At the DFT-HSE06 level, the S-vacancy pair (S_N–Vac_Al) in aluminum nitride (AlN) (charge 0, spin 1, about Cs symmetry, nucleus: Al with 4 N at 1.87 to 1.89 Å, 1.88 Å from the atom with the most spin, mean of 2 alike) shows an e²qQ/h of ²⁷Al of 3.28 MHz, an EFG asymmetry (Vxx − Vyy)/Vzz of 0.47, a N↑ − N↓ in the atom's Voronoi cell of 0.002 electrons, a s-projected spin magnetization within the atom's PAW sphere of -0.003 electrons, a net p-electron spin within the atom's projector augmented-wave sphere of -0.005 electrons and a d-orbital spin population in the atom's PAW sphere of 0.005 electrons. According to DD-PBE0 on HSE06 geometries, the Ca-Ge pair (Ca_Al–Ge_Al) in sapphire (alumina) (charge +2, spin 1, about C1 symmetry, nucleus: Al with 6 O at 1.80 to 2.19 Å, 2.19 Å from the atom with the most spin) has an e²qQ/h of ²⁷Al of -6.79 MHz and a N↑ − N↓ in the atom's Voronoi cell of -0.008 electrons.